Computed values

Formula  System  Functional  Remark  O K-edge absorption intensity at the top of peak 1 of 3 (as a cross section) [Mb]  Oxygen K-edge photoabsorption cross section at peak 2 of 3 [Mb]  Maximum cross-section of the 3rd of 3 peaks in the O K-edge absorption spectrum [Mb]
amorphous InGaZnO4  O atom (neighbours Zn at 1.90 Å (which has 4 O), Zn at 1.97 Å (5 O), In at 2.11 Å (6 O), Zn at 2.26 Å (5 O)), pristine, quenched model 3, 1 eV broadening, energies calibrated against the measured ZnO peak  r²SCAN with half a core hole  not checked against measurements; a learned potential made the glass  0.91  1.17  0.82